gaseous Zr(iPr)(OMe)3, name: isopropyltrimethoxozirconium
functional: G0W0@ωB97X-D3(BJ)//ωB97X-D3(BJ)
remark: not checked against measurements
ionization energy of occupied level 1, counted from the highest, degenerate levels grouped: 8.1 eV
ionization energy of occupied level 2, counted from the highest, degenerate levels grouped: 10.1 eV
ionization energy of occupied level 3, counted from the highest, degenerate levels grouped: 10.5 eV
ionization energy of occupied level 4, counted from the highest, degenerate levels grouped: 11.0 eV
ionization energy of occupied level 5, counted from the highest, degenerate levels grouped: 11.6 eV
ionization energy of occupied level 6, counted from the highest, degenerate levels grouped: 11.6 eV

gaseous Ga(allyl)2, name: bis(allyl)gallium
functional: G0W0@ωB97X-D3(BJ)//ωB97X-D3(BJ)
remark: not checked against measurements
ionization energy of occupied level 1, counted from the highest, degenerate levels grouped: 6.9 eV
ionization energy of occupied level 2, counted from the highest, degenerate levels grouped: 8.3 eV
ionization energy of occupied level 3, counted from the highest, degenerate levels grouped: 8.7 eV
ionization energy of occupied level 4, counted from the highest, degenerate levels grouped: 9.4 eV
ionization energy of occupied level 5, counted from the highest, degenerate levels grouped: 9.8 eV
ionization energy of occupied level 6, counted from the highest, degenerate levels grouped: 11.1 eV

gaseous WO(OMe)2, name: dimethoxooxotungsten
functional: G0W0@ωB97X-D3(BJ)//ωB97X-D3(BJ)
remark: not checked against measurements
ionization energy of occupied level 1, counted from the highest, degenerate levels grouped: 7.2 eV
ionization energy of occupied level 2, counted from the highest, degenerate levels grouped: 11.5 eV
ionization energy of occupied level 3, counted from the highest, degenerate levels grouped: 12.0 eV
ionization energy of occupied level 4, counted from the highest, degenerate levels grouped: 12.4 eV
ionization energy of occupied level 5, counted from the highest, degenerate levels grouped: 13.4 eV
ionization energy of occupied level 6, counted from the highest, degenerate levels grouped: 16.1 eV

gaseous (SiH3)2O, name: disiloxane
functional: G0W0@ωB97X-D3(BJ)//ωB97X-D3(BJ)
ionization energy of occupied level 1, counted from the highest, degenerate levels grouped: 11.7 eV
ionization energy of occupied level 2, counted from the highest, degenerate levels grouped: 12.9 eV
ionization energy of occupied level 3, counted from the highest, degenerate levels grouped: 14.7 eV
ionization energy of occupied level 4, counted from the highest, degenerate levels grouped: 15.2 eV
ionization energy of occupied level 5, counted from the highest, degenerate levels grouped: 17.6 eV
ionization energy of occupied level 6, counted from the highest, degenerate levels grouped: 19.8 eV

gaseous PbBr, name: lead monobromide
functional: G0W0@ωB97X-D3(BJ)//ωB97X-D3(BJ)
remark: not checked against measurements
ionization energy of occupied level 1, counted from the highest, degenerate levels grouped: 6.9 eV
ionization energy of occupied level 2, counted from the highest, degenerate levels grouped: 10.3 eV
ionization energy of occupied level 3, counted from the highest, degenerate levels grouped: 10.4 eV
ionization energy of occupied level 4, counted from the highest, degenerate levels grouped: 10.6 eV
ionization energy of occupied level 5, counted from the highest, degenerate levels grouped: 15.5 eV
ionization energy of occupied level 6, counted from the highest, degenerate levels grouped: 16.3 eV

gaseous MgI(OH), name: hydroxoiodomagnesium
functional: G0W0@ωB97X-D3(BJ)//ωB97X-D3(BJ)
ionization energy of occupied level 1, counted from the highest, degenerate levels grouped: 9.9 eV

gaseous ScEt2(OH), name: diethyl(hydroxo)scandium
functional: G0W0@ωB97X-D3(BJ)//ωB97X-D3(BJ)
remark: not checked against measurements
ionization energy of occupied level 1, counted from the highest, degenerate levels grouped: 8.1 eV
ionization energy of occupied level 2, counted from the highest, degenerate levels grouped: 8.5 eV
ionization energy of occupied level 3, counted from the highest, degenerate levels grouped: 11.1 eV
ionization energy of occupied level 4, counted from the highest, degenerate levels grouped: 12.3 eV
ionization energy of occupied level 5, counted from the highest, degenerate levels grouped: 13.0 eV
ionization energy of occupied level 6, counted from the highest, degenerate levels grouped: 14.6 eV

gaseous AlCl(NH2)2, name: diamidochloroaluminium
functional: G0W0@ωB97X-D3(BJ)//ωB97X-D3(BJ)
ionization energy of occupied level 1, counted from the highest, degenerate levels grouped: 9.9 eV

gaseous NiOCl, name: chlorooxonickel
functional: G0W0@ωB97X-D3(BJ)//ωB97X-D3(BJ)
remark: not checked against measurements
ionization energy of occupied level 1, counted from the highest, degenerate levels grouped: 11.4 eV
ionization energy of occupied level 2, counted from the highest, degenerate levels grouped: 11.5 eV
ionization energy of occupied level 3, counted from the highest, degenerate levels grouped: 11.5 eV
ionization energy of occupied level 4, counted from the highest, degenerate levels grouped: 12.0 eV
ionization energy of occupied level 5, counted from the highest, degenerate levels grouped: 12.1 eV
ionization energy of occupied level 6, counted from the highest, degenerate levels grouped: 12.6 eV

gaseous GaMe2(OH2), name: aquadimethylgallium
functional: G0W0@ωB97X-D3(BJ)//ωB97X-D3(BJ)
remark: not checked against measurements
ionization energy of occupied level 1, counted from the highest, degenerate levels grouped: 6.4 eV
ionization energy of occupied level 2, counted from the highest, degenerate levels grouped: 9.2 eV
ionization energy of occupied level 3, counted from the highest, degenerate levels grouped: 9.6 eV
ionization energy of occupied level 4, counted from the highest, degenerate levels grouped: 11.9 eV
ionization energy of occupied level 5, counted from the highest, degenerate levels grouped: 12.4 eV
ionization energy of occupied level 6, counted from the highest, degenerate levels grouped: 13.4 eV

gaseous SiCl2(NCMe), name: (acetonitrile)dichlorosilicon
functional: G0W0@ωB97X-D3(BJ)//ωB97X-D3(BJ)
ionization energy of occupied level 1, counted from the highest, degenerate levels grouped: 8.4 eV
ionization energy of occupied level 2, counted from the highest, degenerate levels grouped: 10.5 eV
ionization energy of occupied level 3, counted from the highest, degenerate levels grouped: 11.0 eV
ionization energy of occupied level 4, counted from the highest, degenerate levels grouped: 11.2 eV
ionization energy of occupied level 5, counted from the highest, degenerate levels grouped: 11.8 eV
ionization energy of occupied level 6, counted from the highest, degenerate levels grouped: 12.7 eV

gaseous RhCp(CO)(N2), name: carbonyl(cyclopentadienyl)(dinitrogen)rhodium
functional: G0W0@ωB97X-D3(BJ)//ωB97X-D3(BJ)
remark: not checked against measurements
ionization energy of occupied level 1, counted from the highest, degenerate levels grouped: 7.1 eV
ionization energy of occupied level 2, counted from the highest, degenerate levels grouped: 8.1 eV
ionization energy of occupied level 3, counted from the highest, degenerate levels grouped: 8.9 eV
ionization energy of occupied level 4, counted from the highest, degenerate levels grouped: 9.7 eV
ionization energy of occupied level 5, counted from the highest, degenerate levels grouped: 9.8 eV
ionization energy of occupied level 6, counted from the highest, degenerate levels grouped: 10.3 eV

gaseous Y(OH), name: hydroxoyttrium
functional: G0W0@ωB97X-D3(BJ)//ωB97X-D3(BJ)
remark: not checked against measurements
ionization energy of occupied level 1, counted from the highest, degenerate levels grouped: 6.0 eV
ionization energy of occupied level 2, counted from the highest, degenerate levels grouped: 12.0 eV
ionization energy of occupied level 3, counted from the highest, degenerate levels grouped: 16.4 eV
ionization energy of occupied level 4, counted from the highest, degenerate levels grouped: 29.3 eV
ionization energy of occupied level 5, counted from the highest, degenerate levels grouped: 33.9 eV

gaseous SnCl(NMe2), name: chloro(dimethylamido)tin
functional: G0W0@ωB97X-D3(BJ)//ωB97X-D3(BJ)
ionization energy of occupied level 1, counted from the highest, degenerate levels grouped: 8.8 eV

gaseous Ag(PH3), name: (phosphine)silver
functional: G0W0@ωB97X-D3(BJ)//ωB97X-D3(BJ)
remark: not checked against measurements
ionization energy of occupied level 1, counted from the highest, degenerate levels grouped: 5.7 eV
ionization energy of occupied level 2, counted from the highest, degenerate levels grouped: 10.2 eV
ionization energy of occupied level 3, counted from the highest, degenerate levels grouped: 10.4 eV
ionization energy of occupied level 4, counted from the highest, degenerate levels grouped: 11.4 eV
ionization energy of occupied level 5, counted from the highest, degenerate levels grouped: 12.8 eV
ionization energy of occupied level 6, counted from the highest, degenerate levels grouped: 14.7 eV

gaseous SnMe2(OH)2, name: dihydroxodimethyltin
functional: G0W0@ωB97X-D3(BJ)//ωB97X-D3(BJ)
ionization energy of occupied level 1, counted from the highest, degenerate levels grouped: 10.6 eV

gaseous butyrolactone, name: γ-butyrolactone
functional: G0W0@ωB97X-D3(BJ)//ωB97X-D3(BJ)
ionization energy of occupied level 1, counted from the highest, degenerate levels grouped: 10.5 eV
ionization energy of occupied level 2, counted from the highest, degenerate levels grouped: 11.3 eV
ionization energy of occupied level 3, counted from the highest, degenerate levels grouped: 12.9 eV
ionization energy of occupied level 4, counted from the highest, degenerate levels grouped: 13.0 eV
ionization energy of occupied level 5, counted from the highest, degenerate levels grouped: 13.5 eV
ionization energy of occupied level 6, counted from the highest, degenerate levels grouped: 14.5 eV

gaseous TaCl2(OH), name: dichloro(hydroxo)tantalum
functional: G0W0@ωB97X-D3(BJ)//ωB97X-D3(BJ)
remark: not checked against measurements; a ground state's spin is unsure; spin-contaminated
ionization energy of occupied level 1, counted from the highest, degenerate levels grouped: 7.1 eV
ionization energy of occupied level 2, counted from the highest, degenerate levels grouped: 12.2 eV
ionization energy of occupied level 3, counted from the highest, degenerate levels grouped: 12.6 eV
ionization energy of occupied level 4, counted from the highest, degenerate levels grouped: 12.9 eV
ionization energy of occupied level 5, counted from the highest, degenerate levels grouped: 13.7 eV
ionization energy of occupied level 6, counted from the highest, degenerate levels grouped: 13.9 eV

gaseous GeMeBr3, name: tribromo(methyl)germane
functional: G0W0@ωB97X-D3(BJ)//ωB97X-D3(BJ)
ionization energy of occupied level 1, counted from the highest, degenerate levels grouped: 10.8 eV
ionization energy of occupied level 2, counted from the highest, degenerate levels grouped: 10.9 eV
ionization energy of occupied level 3, counted from the highest, degenerate levels grouped: 11.4 eV
ionization energy of occupied level 4, counted from the highest, degenerate levels grouped: 13.0 eV
ionization energy of occupied level 5, counted from the highest, degenerate levels grouped: 15.4 eV
ionization energy of occupied level 6, counted from the highest, degenerate levels grouped: 17.5 eV

gaseous Ru(CO)2(PF3), name: dicarbonyl(trifluorophosphine)ruthenium
functional: G0W0@ωB97X-D3(BJ)//ωB97X-D3(BJ)
remark: not checked against measurements
ionization energy of occupied level 1, counted from the highest, degenerate levels grouped: 7.9 eV
ionization energy of occupied level 2, counted from the highest, degenerate levels grouped: 8.5 eV
ionization energy of occupied level 3, counted from the highest, degenerate levels grouped: 9.1 eV
ionization energy of occupied level 4, counted from the highest, degenerate levels grouped: 10.2 eV
ionization energy of occupied level 5, counted from the highest, degenerate levels grouped: 13.4 eV
ionization energy of occupied level 6, counted from the highest, degenerate levels grouped: 14.5 eV

gaseous GaMe, name: methylgallium
functional: G0W0@ωB97X-D3(BJ)//ωB97X-D3(BJ)
ionization energy of occupied level 1, counted from the highest, degenerate levels grouped: 7.9 eV

gaseous HfCl3(NHMe), name: trichloro(methylamido)hafnium
functional: G0W0@ωB97X-D3(BJ)//ωB97X-D3(BJ)
remark: not checked against measurements
ionization energy of occupied level 1, counted from the highest, degenerate levels grouped: 10.0 eV
ionization energy of occupied level 2, counted from the highest, degenerate levels grouped: 11.7 eV
ionization energy of occupied level 3, counted from the highest, degenerate levels grouped: 12.0 eV
ionization energy of occupied level 4, counted from the highest, degenerate levels grouped: 12.3 eV
ionization energy of occupied level 5, counted from the highest, degenerate levels grouped: 12.5 eV
ionization energy of occupied level 6, counted from the highest, degenerate levels grouped: 13.0 eV

gaseous RuO2Br, name: bromodioxoruthenium
functional: G0W0@ωB97X-D3(BJ)//ωB97X-D3(BJ)
remark: not checked against measurements
ionization energy of occupied level 1, counted from the highest, degenerate levels grouped: 10.4 eV
ionization energy of occupied level 2, counted from the highest, degenerate levels grouped: 10.4 eV
ionization energy of occupied level 3, counted from the highest, degenerate levels grouped: 11.5 eV
ionization energy of occupied level 4, counted from the highest, degenerate levels grouped: 12.4 eV
ionization energy of occupied level 5, counted from the highest, degenerate levels grouped: 12.8 eV
ionization energy of occupied level 6, counted from the highest, degenerate levels grouped: 12.8 eV

gaseous FeF2(CO)4, name: tetracarbonyldifluoroiron
functional: G0W0@ωB97X-D3(BJ)//ωB97X-D3(BJ)
remark: not checked against measurements; a ground state's spin is unsure
ionization energy of occupied level 1, counted from the highest, degenerate levels grouped: 9.6 eV
ionization energy of occupied level 2, counted from the highest, degenerate levels grouped: 10.1 eV
ionization energy of occupied level 3, counted from the highest, degenerate levels grouped: 10.3 eV
ionization energy of occupied level 4, counted from the highest, degenerate levels grouped: 11.6 eV
ionization energy of occupied level 5, counted from the highest, degenerate levels grouped: 11.8 eV
ionization energy of occupied level 6, counted from the highest, degenerate levels grouped: 12.3 eV

gaseous SiCl3(NCO), name: trichloro(isocyanato)silane
functional: G0W0@ωB97X-D3(BJ)//ωB97X-D3(BJ)
ionization energy of occupied level 1, counted from the highest, degenerate levels grouped: 11.9 eV
ionization energy of occupied level 2, counted from the highest, degenerate levels grouped: 12.0 eV
ionization energy of occupied level 3, counted from the highest, degenerate levels grouped: 12.2 eV
ionization energy of occupied level 4, counted from the highest, degenerate levels grouped: 12.8 eV
ionization energy of occupied level 5, counted from the highest, degenerate levels grouped: 13.3 eV
ionization energy of occupied level 6, counted from the highest, degenerate levels grouped: 15.2 eV

gaseous SiH(OMe), name: hydrido(methoxo)silicon
functional: G0W0@ωB97X-D3(BJ)//ωB97X-D3(BJ)
ionization energy of occupied level 1, counted from the highest, degenerate levels grouped: 9.1 eV
ionization energy of occupied level 2, counted from the highest, degenerate levels grouped: 11.9 eV
ionization energy of occupied level 3, counted from the highest, degenerate levels grouped: 14.4 eV
ionization energy of occupied level 4, counted from the highest, degenerate levels grouped: 16.0 eV
ionization energy of occupied level 5, counted from the highest, degenerate levels grouped: 16.1 eV
ionization energy of occupied level 6, counted from the highest, degenerate levels grouped: 17.9 eV

gaseous P(OMe)2, name: dimethoxophosphorus
functional: G0W0@ωB97X-D3(BJ)//ωB97X-D3(BJ)
remark: not checked against measurements
ionization energy of occupied level 1, counted from the highest, degenerate levels grouped: 7.7 eV
ionization energy of occupied level 2, counted from the highest, degenerate levels grouped: 10.4 eV
ionization energy of occupied level 3, counted from the highest, degenerate levels grouped: 10.9 eV
ionization energy of occupied level 4, counted from the highest, degenerate levels grouped: 11.3 eV
ionization energy of occupied level 5, counted from the highest, degenerate levels grouped: 12.5 eV
ionization energy of occupied level 6, counted from the highest, degenerate levels grouped: 12.5 eV

gaseous RuS3, name: ruthenium trisulfide
functional: G0W0@ωB97X-D3(BJ)//ωB97X-D3(BJ)
remark: not checked against measurements
ionization energy of occupied level 1, counted from the highest, degenerate levels grouped: 9.4 eV
ionization energy of occupied level 2, counted from the highest, degenerate levels grouped: 9.6 eV
ionization energy of occupied level 3, counted from the highest, degenerate levels grouped: 10.4 eV
ionization energy of occupied level 4, counted from the highest, degenerate levels grouped: 10.6 eV
ionization energy of occupied level 5, counted from the highest, degenerate levels grouped: 12.3 eV
ionization energy of occupied level 6, counted from the highest, degenerate levels grouped: 12.7 eV

gaseous GaMe(SMe), name: (methanethiolato)(methyl)gallium
functional: G0W0@ωB97X-D3(BJ)//ωB97X-D3(BJ)
remark: not checked against measurements
ionization energy of occupied level 1, counted from the highest, degenerate levels grouped: 7.5 eV
ionization energy of occupied level 2, counted from the highest, degenerate levels grouped: 9.1 eV
ionization energy of occupied level 3, counted from the highest, degenerate levels grouped: 9.7 eV
ionization energy of occupied level 4, counted from the highest, degenerate levels grouped: 10.3 eV
ionization energy of occupied level 5, counted from the highest, degenerate levels grouped: 11.7 eV
ionization energy of occupied level 6, counted from the highest, degenerate levels grouped: 12.1 eV

gaseous GaClI2, name: chlorodiiodogallium
functional: G0W0@ωB97X-D3(BJ)//ωB97X-D3(BJ)
ionization energy of occupied level 1, counted from the highest, degenerate levels grouped: 10.1 eV

gaseous MoCp2Cl, name: chlorobis(cyclopentadienyl)molybdenum
functional: G0W0@ωB97X-D3(BJ)//ωB97X-D3(BJ)
remark: not checked against measurements
ionization energy of occupied level 1, counted from the highest, degenerate levels grouped: 6.4 eV
ionization energy of occupied level 2, counted from the highest, degenerate levels grouped: 6.7 eV
ionization energy of occupied level 3, counted from the highest, degenerate levels grouped: 8.8 eV
ionization energy of occupied level 4, counted from the highest, degenerate levels grouped: 9.4 eV
ionization energy of occupied level 5, counted from the highest, degenerate levels grouped: 9.9 eV
ionization energy of occupied level 6, counted from the highest, degenerate levels grouped: 9.9 eV